Calculations on a Zn substitutional on Bi ($\mathrm{Zn_{Bi}}$) in tetragonal BiO$_2$Y$_2$ [I4/mmm] (1 out of 5) with r2SCAN+SOC yield a substitution energy of 1.65 eV.

With MACE-MPA-0 (machine-learned potential), we obtain for a Hf substitutional on Co ($\mathrm{Hf_{Co}}$) in Heusler AlCo$_2$Ti [Fm$\bar{3}$m] (1 out of 16) a substitution energy of 2.89 eV.

Calculations on a Rh substitutional on Pd ($\mathrm{Rh_{Pd}}$) in MoSi2-type PdTi$_2$ [I4/mmm] (1 out of 9) with DFT-PBEsol yield a substitution energy of -0.43 eV.

Calculations on Bi substituting for In in CsCl-type RhIn [Pm-3m] (1 in 16) with BLYP (remark: doubtful: it includes the strain energy of another functional's geometry) yield a substitution energy of 1.60 eV.

With DFT-PBEsol, we obtain for a Se substitutional on S ($\mathrm{Se_{S}}$) (next to 2 As) in orthorhombic As$_2$S$_5$ [Fdd2] (1 out of 30) a substitution energy of 0.14 eV.

With r2SCAN+rVV10, we obtain for a N substitutional on O ($\mathrm{N_{O}}$) (4-fold site) in rhombohedral KO$_8$P$_2$Sb [R$\bar{3}$] (1 out of 32) (remark: doubtful: it includes the strain energy of another functional's geometry) a substitution energy of 5.89 eV.

Calculations on a Cl substitutional on Te ($\mathrm{Cl_{Te}}$) (site 1 of 4) in monoclinic Mo$_3$Te$_8$Ti [Cm] (1 out of 16) with r2SCAN+SOC (remark: doubtful: it includes the strain energy of another functional's geometry) yield a substitution energy of -1.58 eV.

With DFT-PBEsol, we obtain for a C substitutional on B ($\mathrm{C_{B}}$) in monoclinic AlBTa [C2/c] (1 out of 10) a substitution energy of 1.73 eV.

Calculations on a Hf substitutional on Ti ($\mathrm{Hf_{Ti}}$) (site 1 of 5) in trigonal AlTi [P3m1] (1 out of 20) with DFT-HSE06 yield a substitution energy of 0.24 eV.

Calculations on a S substitutional on O ($\mathrm{S_{O}}$) (site 3 of 8) in monoclinic Mg$_7$O$_8$Zn [Cm] (1 out of 32) with DFT-PBEsol yield a substitution energy of 3.01 eV.

Calculations on a S substitutional on Br ($\mathrm{S_{Br}}$) (site 2 of 2) in rhombohedral Br$_6$K$_2$RbSb [R3] (1 out of 18) with DFT-PBEsol yield a substitution energy of 2.31 eV.

Calculations on a Mg substitutional on Bi ($\mathrm{Mg_{Bi}}$) (12-fold site) in monoclinic Bi$_5$In$_5$Sn$_2$ [C2/m] (1 out of 15) with BEEF-vdW (remark: doubtful: it includes the strain energy of another functional's geometry) yield a substitution energy of -0.03 eV.

Calculations on an Al substitutional on Si ($\mathrm{Al_{Si}}$) (site 1 of 4) in orthorhombic CGe$_5$Si$_4$ [Imm2] (1 out of 20) with DFT-r2SCAN yield a substitution energy of -0.35 eV.

Calculations on a Ge substitutional on As ($\mathrm{Ge_{As}}$) in orthorhombic As$_2$Rb$_2$Sn [Ibam] (1 out of 12) with DFT-r2SCAN yield a substitution energy of 1.37 eV.

Calculations on a Si substitutional on Ga ($\mathrm{Si_{Ga}}$) in rhombohedral GaNY$_3$ [R$\bar{3}$m] (1 out of 7) with DFT-PBEsol yield a substitution energy of 0.06 eV.

With r2SCAN+D3(BJ)-ATM+SOC, we obtain for an In substitutional on Mg ($\mathrm{In_{Mg}}$) in cubic AuCa$_4$Mg [F$\bar{4}$3m] (1 out of 4) a substitution energy of -1.15 eV.

Calculations on a Ni substitutional on Al ($\mathrm{Ni_{Al}}$) (13-fold site) in monoclinic Al$_6$Ru$_5$ [C2/m] (1 out of 18) with PET-OMat-S (machine-learned potential) yield a substitution energy of 1.88 eV.

Calculations on K substituting for Ca in CaRu2P2 [I4/mmm] (1 in 5) with r2SCAN+SOC yield a substitution energy of 1.97 eV.

With DFT-PBEsol, we obtain for a Zr substitutional on Sc ($\mathrm{Zr_{Sc}}$) in cubic IrRh$_6$Sc [Fm$\bar{3}$m] (1 out of 4) a substitution energy of 0.01 eV.

With MACE-MPA-0 (machine-learned potential), we obtain for a S substitutional on P ($\mathrm{S_{P}}$) in monoclinic AsB$_2$P [Cm] (biaxially strained by +1.2% in the (10$\bar{1}$0) plane ({211} in cubic notation), substituted fraction 1/9) a substitution energy of 0.75 eV.

With DFT-HSE06, we obtain for a P substitutional on C ($\mathrm{P_{C}}$) in hexagonal CScSnZr [P$\bar{6}$m2] (1 out of 8) a substitution energy of -0.58 eV.

Calculations on a F substitutional on N ($\mathrm{F_{N}}$) in tetragonal NWZr [P4/nmm] (1 out of 8) with r2SCAN+SOC yield a substitution energy of 0.55 eV.

With DFT-r2SCAN, we obtain for B substituting for Si in La2SiO5 [P21/c] (1 in 4) (remark: doubtful: the cell isn't fully relaxed) a substitution energy of 3.98 eV.

Calculations on a Ga substitutional on Ge ($\mathrm{Ga_{Ge}}$) in orthorhombic GeO$_4$Ti [P2$_1$2$_1$2] (1 out of 8) with WC (remark: doubtful: it includes the strain energy of another functional's geometry) yield a substitution energy of 0.92 eV.

Calculations on an I substitutional on Te ($\mathrm{I_{Te}}$) (site 1 of 2) in monoclinic Cd$_2$SeTe$_3$Zn$_2$ [C2] (1 out of 12) with vdW-DF-cx (remark: doubtful: it includes the strain energy of another functional's geometry) yield a substitution energy of 0.55 eV.

With DFT-HSE06, we obtain for Ni substituting for Cu (2-fold site) in CuSbS2 [P-1] (1 in 8) (remark: doubtful: it includes the strain energy of another functional's geometry) a substitution energy of -0.19 eV.

Calculations on an Au substitutional on Cd ($\mathrm{Au_{Cd}}$) in tetragonal CdHgTe$_2$ [I$\bar{4}$2d] (1 out of 8) with MACE-MPA-0 (machine-learned potential) yield a substitution energy of 0.84 eV.

Calculations on Ag substituting for Pt in PtNi3CuAl3 [P4mm] (1 in 4) with DFT (LDA) (remark: doubtful: it includes the strain energy of another functional's geometry) yield a substitution energy of 1.24 eV.

With DFT (LDA), we obtain for Cl substituting for As in chalcopyrite CdSiAs2 [I-42d] (1 in 16) (remark: doubtful: it includes the strain energy of another functional's geometry) a substitution energy of 0.28 eV.

With DFT-r2SCAN, we obtain for a Nb substitutional on vanadium ($\mathrm{Nb_{V}}$) in cubic CsN$_2$V [Fd$\bar{3}$m] (1 out of 8) a substitution energy of -0.08 eV.

Calculations on a B substitutional on N ($\mathrm{B_{N}}$) (site 1 of 2) in monoclinic N$_6$Y$_5$Zr [C2/m] (1 out of 18) with DFT-PBEsol yield a substitution energy of 4.78 eV.

With PET-MAD-S 1.6 (machine-learned potential), we obtain for a Ca substitutional on Ba ($\mathrm{Ca_{Ba}}$) (12-fold site) in monoclinic BaHf$_2$O$_5$ [C2/m] (1 out of 6) a substitution energy of 0.60 eV.